Calculated properties

Ir(cyclo[C(CH2)CHCHCHCH]) adsorbed on Ir(211) precovered with 3.7 O per nm², 1.09 nm² cell; rev-vdW-DF2; shortest bond from adsorbate Ir to surface Ir 2.61 Å; shortest bond from adsorbate C to surface Ir 2.17 Å; longest Ir-C bond length within the adsorbate 2.24 Å; longest C-C bond length within the adsorbate 1.47 Å